Calculated properties

Crystal & Space group & Theory & Second-order elastic constant C$_{33}$ [GPa] & Second-order elastic constant C$_{44}$ [GPa] & Poisson's ratio from the Hill-averaged bulk and shear moduli & Isotropic aggregate V$_P$ [km s⁻¹] & Transverse elastic wave velocity in the polycrystal [km s⁻¹] & θ$_D$ from the mean sound velocity [K] \\
\hline
NbTiZr$_2$N$_4$ & P3m1 & PBEsol & 575.2 & 112.9 & 0.272 & 8.197 & 4.588 & 687.3 \\